Task: estimate the WC result for the (010) surface of Mg2Hg2ZnTe5 (Cm) (9.0 Å film).
Answer: EA 3.88 eV

Q: What does optB88-vdW give for an isolated sheet of CdTeMoO6 (#113) (1-layer slab)?
A: The EA is 5.04 eV.

Task: estimate the HSE03 result for the (010) surface of Ge5Si (Imm2) (18.2 Å film, hydrogen-capped).
Answer: EA 3.67 eV

Q: What does DFT-PBEsol give for the (100) face of rutile titanium dioxide (#136) (11.5 Å thin film)?
A: The EA is 5.55 eV.
In the lab, TiO2 (rutile, P42/mnm) shows an electron affinity of 3.9 eV (approximate).

Q: What does HSE06@PBE give for the (100) surface of Tl2ZnGeSe4 (I-42m) (4.0 Å film)?
A: The EA is 4.50 eV.

Q: What does DFT-PBEsol give for the (11-20) face of In4NP2As (#160) (10.1 Å thin film)?
A: The EA is 4.61 eV.

Q: What does DFT-PBEsol give for the (11-20) face of Ga3As2Sb (#156) (6.2 Å thin film)?
A: The EA is 4.78 eV.

Q: What does DFT-PBE give for the (100) face of monoclinic InGaO3 (#12) (12.7 Å thin film)?
A: The EA is 4.81 eV.

Q: What does optB88-vdW give for the (001) face of rock-salt scandium nitride (13.6 Å thin film)?
A: The EA is 3.51 eV.

Task: estimate the DFT-PBEsol result for the (100) surface of GeSiN2O (P21) (19.2 Å film).
Answer: EA 3.76 eV

Task: estimate the r2SCAN+rVV10 result for a sheet of AsSbI6 (R3) (1 layer).
Answer: EA 3.93 eV

Task: estimate the DFT (LDA) result for a (11-20)-oriented slab of aluminum antimonide (AlSb) (~11 Å thick).
Answer: EA 4.12 eV

Task: estimate the DFT-PBE result for the (110) face of zirconium tin sulfide (ZrSnS4) (#74) (5.1 Å thin film).
Answer: EA 4.94 eV

Q: What does DFT-PBEsol give for the (100) face of ordered ZnSe0.8Te0.2 (#119) (8.1 Å thin film)?
A: The EA is 3.75 eV.

Task: estimate the HSE06@PBE result for the (110) surface of CaSO4 (F-43m) (6.0 Å film).
Answer: EA 1.93 eV

Q: What does r2SCAN+rVV10 give for the (11-20) face of aluminum monoxycarbide (Al2CO) (#187) (6.9 Å thin film)?
A: The EA is 2.75 eV.

Task: estimate the DFT-HSE06 result for the (100) face of indium gallium arsenide (InGa2As3) (#119) (10.4 Å thin film).
Answer: EA 3.87 eV

Q: What does DFT-PBEsol give for a sheet of Pb2Sn2SeS3 (remark: doubtful)?
A: The EA is 2.77 eV.

Task: estimate the DFT-PBE result for the (100) face of lanthanum lutetium oxide (LaLuO3) (#62) (8.8 Å thin film).
Answer: EA 2.12 eV

Task: estimate the DFT-PBE result for the (110) face of rutile zinc fluoride (#136) (6.7 Å thin film).
Answer: EA 4.97 eV

Task: estimate the DFT-PBE result for the (11-20) face of ordered AgCl0.5Br0.5 (#166) (6.1 Å thin film).
Answer: EA 4.82 eV

Task: estimate the SCAN result for the (001) surface of rock-salt PbSe (Fm-3m) (15.5 Å film).
Answer: EA 3.79 eV
Measurements on PbSe (Fm-3m) find an electron affinity of 4.2 eV.

Task: estimate the DFT-HSE06 result for the (11-20) face of CdHgSTe (#160) (8.7 Å thin film).
Answer: EA 4.17 eV

Q: What does DFT-PBEsol give for the (100) surface of PbSbO2Cl (Cmcm) (11.4 Å film)?
A: The EA is 4.57 eV.

Q: What does r2SCAN+rVV10 give for an isolated sheet of In6Se5S (#8) (2-layer slab) (remark: doubtful)?
A: The EA is 4.49 eV.

Q: What does DFT-HSE06 give for the (11-20) surface of B2NP (P3m1) (8.6 Å film)?
A: The EA is 3.48 eV.

Q: What does DFT-r2SCAN give for the (100) surface of Sr2TiSnO6 (I4/m) (8.5 Å film)?
A: The EA is 3.46 eV.

Q: What does HSEsol give for the (0001) face of beta-silicon nitride (7.3 Å thin film)?
A: The EA is 3.46 eV.
Measurements on Si3N4 (amorphous) find an electron affinity of 2.1 eV.

Task: estimate the DFT-HSE06 result for an isolated sheet of AlIn7Ga4Te2Se10 (remark: doubtful).
Answer: EA 3.88 eV

Q: What does DFT-HSE06 give for a sheet of CuGaBr4 (P2/m) (1 layer)?
A: The EA is 4.51 eV.

Task: estimate the DFT-PBE result for the (100) surface of KLaHf2O6 (Imm2) (8.8 Å film) (remark: doubtful: the cells may differ in a second way, such as a distortion that only some of them made, so their differences needn't come from the stated change).
Answer: EA 2.46 eV

Task: estimate the DFT-PBEsol result for the (100) face of tetragonal zirconia (3.6 Å thin film).
Answer: EA 2.64 eV
When ZrO2 (phase not stated) is measured, the electron affinity is 2.4 eV.